1. fluorine-terminated m-HfO2(001) with a bridging F density of 7.6 nm⁻², surface O atom (bonded to 2 Hf, and to Mo of the adsorbate; 0.3 Å below the adsorbate-free surface's top heavy atom) beside intact adsorbed MoO2Cl2, surface coverage 0.95 nm⁻²: PBEsol ΔSCF on r²SCAN+rVV10 geometries (remark: its lab check passed, but had no case like this; one of several forms of this termination; the surface is metastable, as it has a lower form; partly dissociated, with a bond stretched by over 18%) O 1s core-electron binding energy (CEBE) from the adsorbate-free substrate's vacuum level on a scale anchored to one measured line 537.05 eV, O 1s binding energy shift relative to the substrate peak 0.53 eV
2. gas-phase reaction BH2N(C(CH3)(NCH3))(CH3) → BH2N(C(CH3)(N))(CH3) + CH3: CCSD(T)//PBE0-D3(BJ) (remark: not checked against measurements) reaction enthalpy at 298 K 306.1 kJ mol⁻¹
3. gaseous Zn(dmae), name: (2-dimethylaminoethoxo)zinc: ωB97X-D3(BJ) interatomic distance d(Zn-O) 1.878 Å, interatomic distance d(Zn-N) 2.225 Å, angle subtended at Zn by N and O 86 degrees
4. vacuum-separated ZrO2 (-101) slab containing 16 cation layers and constructed from the monoclinic structure (space group P21/c), clean surface: one-shot HSE06 on r²SCAN+rVV10 orbitals and geometries (remark: not checked against measurements; the k-mesh can miss a band edge) ionisation energy (mean of both faces) 7.30 eV, electron affinity averaged over both surfaces 1.95 eV, computed E_gap (counting any surface states) 5.36 eV
5. TaN (WC-type), (11-21) twin boundary, O on N site, 0.66 nm² per solute atom: r²SCAN (remark: not checked against measurements; the host has moments that may be an artifact) Δ(2γ_int) per solute atom in the Rice-Wang model, solute at its most stable site on either fracture surface (negative = embrittling) -1.65 eV, areal change in separation energy caused by the solute, for the most favorable site on either fracture surface -0.40 J m-2, surface segregation energy from a substitutional site in bulk TaN, solute at its most stable site on either fracture surface (negative if bound) -2.25 eV
6. bare buckled-dimer Ge(100), p(2×2) cell, following HBr adsorption to 1.6 × 10¹⁴ molecules cm⁻², periodic surface cell, 1.28 nm² in area: r²SCAN+rVV10 (remark: from a provisional projection) average H–Ge ICOHP of added H bonded to 1 Ge -6.08 eV, mean ICOBI per H–Ge bond, added H with 1 Ge neighbors 0.93
7. gallium phosphide, P vacancy defect (VP), charge 0, spin 1/2, about Cs symmetry, nucleus: P with 4 Ga at 2.35 to 2.39 Å, 4.54 Å from the atom with the most spin, mean of 2 alike: HSE06 (remark: this charge is never the stable one) Voronoi atomic spin population ρ 0.027 electrons, s-orbital spin population in the atom's PAW sphere 0.003 electrons, integrated p spin density inside the atomic PAW sphere 0.014 electrons, atomic d spin population ρd (PAW sphere) 0.001 electrons
8. otherwise hydrogen-terminated Si(001) 2x1 surface whose outermost substrate layer is Ge, reaction SnH2* → Sn* + H2(g) (elimination from an adsorbed fragment; the group's H leaves with one of its own H atoms) bridging neighbouring atoms of two dimers in one row (Ge and Ge), slab model with a 2.36 nm² lateral cell: transition-state theory on r²SCAN+rVV10 (remark: not checked against measurements) log10 of the rate constant in s⁻¹ at 400 °C 2.3, log10 of the rate constant in s⁻¹ at 600 °C 4.9, log10 of the rate constant in s⁻¹ at 800 °C 6.5, log10 of the rate constant in s⁻¹ at 1000 °C 7.6
9. bare (0001) face of ruthenium, reaction SiMe2(nOct)(NMe2) → SiMe2(nOct)* + NMe2* (SiMe2(nOct)(NMe2) = (dimethylamino)dimethyl(octyl)silane), 1.57 nm² of surface per supercell: r²SCAN+rVV10 (remark: not checked against measurements) ΔE_rxn (separated reactants → adsorbed products, surface annealed) -2.94 eV
10. gaseous CH2NHMe, name: methylaminomethyl radical: CCSD(T)//ωB97X-D3(BJ) (remark: not checked against measurements) IE_v 6.46 eV
11. amorphous Al2O3 with 7.2 OH per nm², surface O atom (bonded to 2 H and Al; donating an H bond to Cl; 0.1 Å below the adsorbate-free surface's top heavy atom) beside reacted SiMeCl3 (split into CH3Cl2Si (on O) and Cl (with no bond to the surface)), coverage 0.90 per nm²: r²SCAN on r²SCAN+rVV10 geometries (remark: one small patch, and a learned potential made the glass; the surface is metastable, as it has a lower form; other products may be lower) O Bader charge (ground state) -1.39 e, Bader charge on core-ionised O, counting the hole's positive charge -0.93 e
12. gaseous AlH2(NEtMe), name: (ethylmethylamido)dihydridoaluminium: r²SCAN-D4//ωB97X-D3(BJ) (remark: this method's mean absolute error is over its lab check's limit) IE_v 8.25 eV
13. tetragonal (P42/nmc) phase of Hf0.5Zr0.5O2 doped with Ca on 3.12% of cation sites, with 1.56% of the O sites vacant for charge compensation, in-plane lattice fixed to the polar phase's (001) plane at -3% biaxial strain, most stable orientation of this phase, one Zr16Hf15CaO63 special quasirandom structure: HSE06 on r²SCAN+rVV10 geometries (remark: not checked against measurements) ΔE_HOMO relative to the polar Pca2_1 film, aligned at the anions 0.01 eV, conduction band minimum relative to that of the polar Pca21 film (aligned at the anions) 0.33 eV
14. single H trapped at an O vacancy in amorphous In–Zn–O with an In:Zn cation ratio of 1:5, q = -1, H–Zn = 1.59 and 1.89 Å, nearest O at 2.44 Å from H: r²SCAN (remark: a learned potential made the glass; this method's wavenumbers just missed their lab check) highest harmonic vibrational frequency of H 1710 cm⁻¹, Bader charge on H -0.43 e
15. diamond cubic Si (Fd-3m), interstitial Ta, in its lowest form at each charge: HSE06 ΔEf (q = -1, EF = E_VBM) at a hydrostatic volume change ΔV/V0 = -1.5% 36 meV, ΔEf (q = -1, EF = E_VBM) at a hydrostatic volume change ΔV/V0 = +1.5% -32 meV, formation energy shift for q = -1 at EF = EV under -2% in-plane biaxial strain on (001), energetically preferred orientation -34 meV, E_form(ε = -1%) − E_form(ε = 0), uniaxial σ ∥ [110], q = -1, EF = EV, lowest-energy orientation -66 meV, E_form(ε = +1%) − E_form(ε = 0), uniaxial σ ∥ [110], q = -1, EF = EV, lowest-energy orientation -59 meV
16. transition state of the gas-phase abstraction Ir(acac)(cod) + H → Ir(CH3C(O)CHC(CH2)O)(cod) + H2, doublet path; acac: acetylacetonate, cod: 1,5-cyclooctadiene: ωB97X-D3(BJ) distance between the C and H atoms of the bond being broken 1.32 Å, order of the breaking carbon-hydrogen bond from Mayer analysis 0.51, length of the forming H–H bond 0.97 Å, Mayer bond-order index for the developing H-H bond 0.48
17. the gas-phase dissociative electron attachment e⁻ + AgCl → Ag⁻ + Cl: CCSD(T)//ωB97X-D3(BJ) (remark: not checked against measurements) 0 K thermochemical limit for the reaction 1.85 eV
18. gas-phase dissociative ionization e⁻ + Co(MeCp)(CO)2 → Co(MeCp)(CO)⁺ + CO + 2 e⁻: PBE0-D3(BJ)//ωB97X-D3(BJ) (remark: not checked against measurements; the double hybrid and the other functionals disagree; a ground state's spin is unsure) 0 K thermochemical limit for the reaction 8.51 eV
19. dissociation of adsorbed Ti(NH2)Br2 into adsorbed Ti(NH2)Br and Br on the N/Ti-terminated TiN(100) surface: optB88-vdW//rev-vdW-DF2 (remark: the same calculation in rev-vdW-DF2 missed its lab check) activation energy (Ea) relative to the adsorbed reactant state 0.65 eV
20. bond cleavage in Mo(NH)(PF3)3* yielding MoN(PF3)3* and H* on the Mo/N-terminated (001) facet of β-phase Mo2N: harmonic transition-state theory on RPBE//rev-vdW-DF2 log10 k_fwd (s⁻¹) at 200 °C 2.5, log10 k_fwd (s⁻¹) at 300 °C 4.5, log10 k_fwd (s⁻¹) at 400 °C 5.9
21. dissociation step *Zn(C2H5)F → *ZnF + *C2H5 on the (111) facet of Ir: RPBE//rev-vdW-DF2 activation energy (Ea) relative to the adsorbed reactant state 0.55 eV, transition-state energy relative to the gas-phase reactant 0.15 eV
22. amorphous InGaZnO4 with a surface OH density of 6.9 nm⁻², adsorbed product of the step O-H* + WF6 → O-WF5* + HF, surface coverage 0.86 nm⁻²: r²SCAN on r²SCAN+rVV10 geometries (remark: one small patch, and a learned potential made the glass; the surface is metastable, as it has a lower form; the product may have lower forms) vacuum level (VL) shift due to the adsorbate, referenced to the adsorbate-free surface 0.70 eV
23. (0001) surface of β-Si3N4 with NH2 and NH coverages of 6.0 and 6.0 nm⁻², C atom (in C6H18HfN3; bonded to 2 H, N and C; one of 2 alike) of the adsorbed product of the step N-Hf(NEtMe)3* + NH3 → N-Hf(NH2)(NEtMe)2* + HNEtMe (earlier: Hf(NEtMe)4 binds at N-H and loses NEtMe as HNEtMe), surface coverage 0.67 nm⁻²: HSE06 ΔSCF on r²SCAN+rVV10 geometries (remark: not checked against measurements; the product may have lower forms) XPS chemical shift of C 1s vs. C bonded to 2 H, N and C in Hf(NEtMe)4(g) -1.68 eV
24. amorphous oxide of In and Zn in the atomic ratio 1:1, O atom (neighbours Zn at 2.04 Å (which has 4 O), In at 2.15 Å (6 O), In at 2.18 Å (6 O), In at 2.41 Å (6 O)), non-defective cell, melt-quench realization 4, spectrum broadened by 1 eV, photon energies calibrated using the experimental ZnO peak: r²SCAN with half a core hole (remark: such values missed their lab check; a learned potential made the glass) oxygen K-edge XAS onset (0.25 Mb cross-section threshold) 531.46 eV, absorption-weighted mean photon energy ⟨E⟩ at the O K edge from 528 to 548 eV 538.01 eV, O K-edge XAS peak position (1st of 3 peaks) 534.3 eV, O K-edge absorption peak energy (2nd of 3 peaks) 536.3 eV, O K-edge absorption peak energy (3rd of 3 peaks) 538.5 eV
25. H-precovered 4H-SiC(0001) surface with bilayer steps, bare only where the reaction needs open sites, reaction CH3* + H* → CH4(g) (recombinative desorption) at two neighbouring atoms of a step's edge (C-CH3 and C-H), slab model with a 2.62 nm² lateral cell: ωB97M-V//r²SCAN+rVV10 (remark: r2SCAN+rVV10 missed its lab check on barriers; a higher saddle may lie on the way; a spin crossing wasn't calculated; the saddle covers only part of the step) activation barrier 4.08 eV
26. intermediate in the aqueous cleavage of the Si-Si bond of SiH2(OH)-Si(SiH3)(GeH3)2 (a cluster model of SiGe) by OH⁻, 3 further explicit waters, etchant at 1 mol/L, direct path with no adduct; at this point: with the bond broken and a new group on the center: B3LYP-D4/C-PCM Si–Si distance to the leaving group 4.141 Å
27. Ru interstitial in a-HfSiO4, q = +2, mean over supercells: r²SCAN+rVV10 on r²SCAN geometries (remark: not checked against measurements; a learned potential made the glass) Em for migration 10 Å away from the lowest-energy site 1.96 eV
28. CH3CH(CH3)NC(CH3)N(ads) → CH3CH(CH3)NCCH3(ads) + N(ads) on Al-terminated θ-phase CuAl2(001): optB88-vdW//rev-vdW-DF2 (remark: not checked against measurements) surface reaction energy ΔE, each adsorbate in its own cell -0.04 eV
29. cuprite cuprous oxide, complex formed by a substitutional N impurity at the O site and a substitutional N impurity at the O site (NO–NO), D2d configuration, defect charge -1: PBEsol at r²SCAN's lattice mean N–Cu bond length over 4 bonds for the other of the two N atoms in the defect 1.803 Å, mean separation of one of the defect's two nitrogen atoms from 4 neighbouring copper atoms 1.802 Å
30. Hf0.5Zr0.5O2 in the orthorhombic Pbcn structure with 6.25% Ti substitution on the cation sublattice, in-plane lattice fixed to the polar phase's (001) plane at -2% biaxial strain, most stable orientation of this phase, one Hf15Zr15Ti2O64 special quasirandom structure: r²SCAN (remark: not checked against measurements) smallest pseudocubic lattice constant 4.930 Å, intermediate axis length of the pseudocubic unit cell 5.160 Å, longest pseudocubic axis 5.722 Å
31. elementary step SiBrCl* → SiBr* + Cl* on Si-terminated MoSi2(10-11) (hexagonal phase): r²SCAN+rVV10//rev-vdW-DF2 (remark: not checked against measurements) surface reaction energy ΔE, each adsorbate in its own cell -0.59 eV
32. W adatom defect in free-standing monolayer h-BN: HSE06 (remark: such sites, shapes and spins missed their lab check) total magnetic moment (spin only) in charge state -1 5 μB, dNN(W–B), q = -1 2.43 Å, W Bader charge, charge state -1 -0.30 e